First-principles data

According to HSE06 ΔSCF on r2SCAN+rVV10 geometries, a Cl atom (bonded to Mo) of intact adsorbed MoO2Cl2 on clean wurtzite ZnO(101̄0) (surface concentration Γ = 0.75 nm⁻²) (remark: not checked against measurements; partly dissociated, with a bond stretched by over 18%; at best metastable, as a reacted form is lower; less sure, as electrons probably drifted into a level that the hole pulls down) has a core-level Cl 2p3/2 binding-energy shift (relative to Cl bonded to Mo in gaseous MoO2Cl2) of -2.19 eV.